Q: What does transition-state theory on optB88-vdW//r2SCAN+rVV10 give for the reaction NiCp2 → C10H9Ni* + H* (by C-H scission, with the H going to the surface's N; NiCp2 = bis(cyclopentadienyl)nickel) on bare TiN(100) (1.16 nm² cell, gas at 10 Pa) (remark: r2SCAN+rVV10 missed its lab check on sticking probabilities; a higher saddle may lie on the way; a lower path may exist; the adsorbed molecule has a nearly broken bond; with estimated vibrations)?
A: The log10 of the surface reaction rate constant relative to the adsorbed state, k in s⁻¹, T = 250 °C is -2.2.

Task: estimate the transition-state theory on optB88-vdW//r2SCAN+rVV10 result for the reaction [C6H5N]H* + Ta(NtBu)(NMe2)3 → [C6H5N]Ta(NtBu)(NMe2)2* + HNMe2 (Ta(NtBu)(NMe2)3 = (tert-butylimido)tris(dimethylamido)tantalum) at a full inhibitor layer of aniline (bound by aniline → C6H6N* + ½ H2; 2.7 per nm²) on clean tungsten (110) surface (1.48 nm² cell, gas at 10 Pa) (remark: not checked against measurements; with estimated vibrations).
Answer: lg(r_net / s⁻¹) per site, competing pathways excluded, T = 150 °C -8.4, lg(r_net / s⁻¹) per site, competing pathways excluded, T = 250 °C -8.1 and lg(r_net / s⁻¹) per site, competing pathways excluded, T = 350 °C -7.9

Q: What does transition-state theory on optB88-vdW//r2SCAN+rVV10 give for the reaction O-H* + Hf(NMe2)4 → O-Hf(NMe2)3* + HNMe2 (Hf(NMe2)4 = tetrakis(dimethylamido)hafnium) at a full inhibitor layer of bis(dimethylamino)dimethylsilane (bound by SiMe2(NMe2)2 + H* → SiC4H12N* + C2H7N; 2.0 per nm²), less one molecule per cell, on amorphous MoO3 with 4.1 OH/nm² (model of the native oxide on Mo) (1.46 nm² cell, gas at 10 Pa) (remark: not checked against measurements; from a constrained structure, not a true saddle; its electronic state is in doubt; one patch of a glass that a learned potential made; with estimated vibrations)?
A: The Arrhenius activation energy E_a with the adsorbed state as initial state, T = 250 °C is 0.33 eV, the log10 of the surface reaction rate constant relative to the adsorbed state, k in s⁻¹, T = 250 °C is 10.4, the log10 of the backward rate constant (s⁻¹) at 250 °C is 1.3 and the log10 of the reaction probability at 250 °C is 0.0.

Task: estimate the rev-vdW-DF2//r2SCAN+rVV10 result for tricarbonyl(trimethylenemethane)ruthenium adsorbed on a full inhibitor layer of 1,3-diisopropylimidazol-2-ylidene (bound by IiPr → C9H15N2* + ½ H2; 1.9 per nm²) on clean ruthenium (0001) surface (1.57 nm² cell) (remark: not checked against measurements).
Answer: molecular ΔE_ads (negative for binding) -0.38 eV

Task: estimate the transition-state theory on HSE06-D3(BJ)//r2SCAN+rVV10 result for the reaction Si-H* + Ru(tmm)(CO)3 → Si-Ru(CO)3(tmm·H)* (Ru(tmm)(CO)3 = tricarbonyl(trimethylenemethane)ruthenium) at a full inhibitor layer of butanethiol (bound by BuSH + NH2* → C4H9S* + NH3; 3.4 per nm²), less one molecule per cell, on Si(100)-(2×1) with one Si–NH2 and one Si–H per dimer and all Si–NH2 sites along the same edge of the row (1.18 nm² cell, gas at 10 Pa) (remark: not checked against measurements; its electronic state is in doubt; the product can fall back, so it assumes a further step that takes 1 s; with estimated vibrations).
Answer: lg(r_net / s⁻¹) per site, competing pathways excluded, T = 150 °C -14.6, lg(r_net / s⁻¹) per site, competing pathways excluded, T = 250 °C -12.3 and lg(r_net / s⁻¹) per site, competing pathways excluded, T = 350 °C -12.3

Q: What does rev-vdW-DF2//r2SCAN+rVV10 give for the reaction Ru(dmbd)(CO)3 → Ru(dmbd)(CO)2* + CO (Ru(dmbd)(CO)3 = tricarbonyl(2,3-dimethylbutadiene)ruthenium) on Si0.5Ge0.5(100)-(2×1) with the dangling bond of each dimer atom saturated by one H (1.22 nm² cell) (remark: not checked against measurements; one random arrangement of the alloy)?
A: The adsorbed-product state energy with respect to the isolated reactants is 0.35 eV, the net reaction energy with reactants and products at infinite separation is 0.48 eV and the desorption energy E_des of the gas-phase product is 0.13 eV.

Q: What does transition-state theory on optB88-vdW//r2SCAN+rVV10 give for the reaction O-[C3H9Si]* + Ru(EtCp)(NC4H4) → O-Ru(NC4H4)* + [C3H9Si]EtCp (Ru(EtCp)(NC4H4) = (ethylcyclopentadienyl)(pyrrolyl)ruthenium) at a full inhibitor layer of (dimethylamino)trimethylsilane (bound by SiMe3(NMe2) + H* → SiC3H9* + C2H7N; 2.8 per nm²) on amorphous SiO2 with 4.1 OH per nm² (1.45 nm² cell, gas at 10 Pa) (remark: not checked against measurements; from a constrained structure, not a true saddle; one patch of a glass that a learned potential made; the final products' energy is unknown; the slab has a lower form; with estimated vibrations)?
A: The lg(r_net / s⁻¹) per site, competing pathways excluded, T = 150 °C is -46.9, the lg(r_net / s⁻¹) per site, competing pathways excluded, T = 250 °C is -38.3 and the lg(r_net / s⁻¹) per site, competing pathways excluded, T = 350 °C is -32.5.

Q: What does transition-state theory on HSE06-D3(BJ)//r2SCAN+rVV10 give for bis(ethylcyclopentadienyl)ruthenium adsorbed on a full inhibitor layer of octylphosphonic acid (bound by OctPO3H2 + NH2* → PC8H18O3* + NH3; 4.3 per nm²) on a-Si3N4 slab terminated by NH2 (4.3 nm⁻²) and NH (4.3 nm⁻²) (1.16 nm² cell, gas at 10 Pa) (remark: not checked against measurements; one patch of a glass that a learned potential made; the slab has a lower form; with estimated vibrations)?
A: The log10 of the fractional coverage of physisorbed or chemisorbed intact molecules in equilibrium with the gas at 250 °C, not counting reactions is -9.4.

Task: estimate the transition-state theory on HSE06-D3(BJ)//r2SCAN+rVV10 result for the reaction Ru(EtCp)* + H2 → RuH* + EtCpH on Cu2O(100) with 5.6 bridging OH per nm² (a model of copper's native oxide), carrying the product of O-H* + Ru(EtCp)(NC4H4) → O-Ru(EtCp)* + pyrrole (1.43 nm² cell, gas at 10 Pa) (remark: not checked against measurements; a spin crossing wasn't calculated; the precursor's own reaction is doubtful; with estimated vibrations).
Answer: log10 of the surface reaction rate constant relative to the adsorbed state, k in s⁻¹, T = 250 °C -1.0

Q: What does transition-state theory on r2SCAN+rVV10 give for tricarbonyl(1,3-cyclohexadiene)ruthenium adsorbed on a full inhibitor layer of acetylacetone (enol) (bound by Hacac → C5H7O2* + ½ H2; 2.7 per nm²), less one molecule per cell, on clean copper (111) surface (1.48 nm² cell, gas at 10 Pa) (remark: not checked against measurements; the inhibitors move aside, over an unknown barrier; with estimated vibrations)?
A: The log10 of the fractional coverage of physisorbed or chemisorbed intact molecules in equilibrium with the gas at 250 °C, not counting reactions is -0.5.

Task: estimate the HSE06-D3(BJ)//r2SCAN+rVV10 result for the reaction Hf(NMe2)4 → HfC8H24N4(H)* (in which the surface's O-H bond parts, with what it took from the surface in brackets; Hf(NMe2)4 = tetrakis(dimethylamido)hafnium) at a full inhibitor layer of HCOOH (bound by HCOOH + OH* → CHO2* + H2O; 6.7 per nm²), less one molecule per cell, on amorphous HfO2 with 6.7 OH per nm² (1.19 nm² cell) (remark: not checked against measurements; one patch of a glass that a learned potential made).
Answer: adsorbed-product state energy with respect to the isolated reactants -0.92 eV

Task: estimate the optB88-vdW//r2SCAN+rVV10 result for the reaction Ru(EtCp)* + H2 → RuH* + EtCpH on AlN(0001), with NH2 on three in four of the top Al atoms and NH3 on the rest, carrying the product of N-H* + Ru(EtCp)(NC4H4) → N-Ru(EtCp)* + pyrrole (1.00 nm² cell) (remark: not checked against measurements; a higher saddle may lie on the way; the polar slab has an unscreened field; the precursor's own reaction is doubtful).
Answer: activation energy from the adsorbed state 1.20 eV and transition-state energy relative to the separated reactants 1.09 eV